| Compound | Symmetry | Case | Method | Remark | Result |
|---|---|---|---|---|---|
| In8AgNi3 | P422 | - | PBE | - | density of states N(E) averaged over approximately EF ± 0.4 eV 0.502 states/eV per atom; formation energy referenced to the I4/mcm phases of AgIn2 and NiIn2 20.52 meV atom⁻¹ |
| phi-In2Ag | I4/mcm | - | r²SCAN | - | density of states N(E) averaged over approximately EF ± 0.4 eV 0.352 states/eV per atom |
| Ta2ZrHfTe8 | P2/m | - | PBE | - | density of states N(E) averaged over approximately EF ± 0.4 eV 0.448 states/eV per atom |
| TaNb3CN3 | Pmm2 | O substituting for N (next to 2 Nb and 4 Ta), 8.33% O | LDA | - | density of states N(E) averaged over approximately EF ± 0.4 eV 0.296 states/eV per atom |
| Au5Ba | P6/mmm | calcium on the barium site, 1 in 6 | r²SCAN | doubtful | density of states N(E) averaged over approximately EF ± 0.4 eV 0.345 states/eV per atom |
| PbGe11 | P3m1 | neutral germanium vacancy (site 3 of 11), 48-atom cell | PBEsol | doubtful | density of states N(E) averaged over approximately EF ± 0.4 eV 0.212 states/eV per atom |
| Re3W4 | I4mm | - | PBEsol | - | density of states N(E) averaged over approximately EF ± 0.4 eV 0.755 states/eV per atom |
| InGa | Pm-3m | Zn substituting for Ga, 1 in 16 | LDA | doubtful | density of states N(E) averaged over approximately EF ± 0.4 eV 0.448 states/eV per atom |
| AgAu | R-3m | - | optB88-vdW | - | density of states N(E) averaged over approximately EF ± 0.4 eV 0.262 states/eV per atom |
| WSiC2 | R3m | - | LDA | - | density of states N(E) averaged over approximately EF ± 0.4 eV 0.408 states/eV per atom |
| 1T'-TaTe2 | C2/m | (010) surface, 3.6 Å film | PBEsol | doubtful | density of states N(E) averaged over approximately EF ± 0.4 eV 0.696 states/eV per atom |
| Al2CuO2S2 | Imma | chlorine on the sulfur site, 1 in 8 | PBEsol | - | density of states N(E) averaged over approximately EF ± 0.4 eV 0.259 states/eV per atom |
| Fe4C | Pm-3m | - | WC | - | density of states N(E) averaged over approximately EF ± 0.4 eV 0.964 states/eV per atom; DOS spin polarization near EF -35.68 %; highest spin moment of any atom 2.613 μ_B |
| SnNb3S8 | Imm2 | neutral sulfur vacancy (site 3 of 4), 24-atom cell | PBE | - | density of states N(E) averaged over approximately EF ± 0.4 eV 0.413 states/eV per atom |
| CdPbTe2 | R-3m | aluminum on the cadmium site, 25% Al | PBEsol | - | density of states N(E) averaged over approximately EF ± 0.4 eV 0.209 states/eV per atom |
| Hf2CS | R-3m | neutral S vacancy, 28-atom cell | PBE | - | density of states N(E) averaged over approximately EF ± 0.4 eV 0.312 states/eV per atom |